Calculated properties

compound, case, functional, remark, transition level below conduction band (0/-2) [eV], transition level below conduction band (0/-1) [eV], transition level below conduction band (-1/-2) [eV]
molecule of O2 occupying an interstice in an amorphous oxide of In and Ga in the atomic ratio 1:2, "cavity-adjacent position occupied in the 0 charge state by spin-triplet O2, both O atoms uncoordinated by metal", DD-PBE0, "a learned potential made the glass; not checked against measurements, and a related check on crystals missed; one site in one model", 1.48, 1.92, 1.04